{"compound": "Co5Ni4Al11", "space_group": "R-3m, #166", "method": "DFT-r2SCAN", "crystallographic density Dx [g/cc]": 5.54, "energy relative to competing phases [meV atom⁻¹]": 5, "cohesive energy of the solid [eV/atom]": 4.67, "density of states at the Fermi level [per eV per atom]": 0.21}